DFT results

Calculations on BaAcPuO₆ in No. 163 with r2SCAN yield a magnetisation of 0.070 T.

Calculations on CaNi₂O₄ in No. 57 with r²SCAN+U yield a magnetisation of 0.33 T.

Calculations on Mn₃PaSe₆ in No. 146 with r2SCAN yield a magnetisation of 0.68 T and a spin polarisation at Fermi level of 100 %.

Calculations on Fe₃O₂F₄ in No. 65 with r²SCAN+U yield a magnetisation of 0.12 T.

Calculations on Co₂Ni₆Ir in No. 12 with r2SCAN yield a magnetisation of 1.07 T and a spin polarisation at Fermi level of -67 %.

With r2SCAN, we obtain for V₂MnSi in No. 40 a magnetisation of 0.13 T and a spin polarisation at Fermi level of 19 %.

Calculations on KPuN₂ in No. 166 with r2SCAN yield a magnetisation of 0.52 T and a spin polarisation at Fermi level of 100 %.

With r²SCAN+U, we obtain for Ba5Y8Ni4O21 in I4/m a magnetisation of 0.087 T.

With r2SCAN, we obtain for Co₅Ni₆Pd in No. 65 a magnetisation of 1.25 T and a spin polarisation at Fermi level of -61 %.

With r2SCAN, we obtain for Sc₅Si₂Sb in No. 140 a magnetisation of 0.16 T and a spin polarisation at Fermi level of 46 %.

Calculations on RbLi₂CeBr₆ in No. 148 with r²SCAN+U yield a magnetisation of 0.032 T.

With r2SCAN, we obtain for Ba₆PdAg₃ in No. 14 a magnetisation of 0.010 T and a spin polarisation at Fermi level of -7 %.

Calculations on Ti₃Au₂In₃ in No. 189 with r2SCAN yield a magnetisation of 0.055 T and a spin polarisation at Fermi level of 12 %.

Calculations on KTl2CrCl6 in P21/c with r²SCAN+U+rVV10 yield a magnetisation of 0.13 T.

Calculations on KCuMnSe2S in Cmcm with r2SCAN yield a magnetisation of 0.28 T and a spin polarisation at Fermi level of 73 %.

Calculations on CsK₄Pu₃O₁₂ in No. 12 with r²SCAN+U yield a magnetisation of 0.10 T.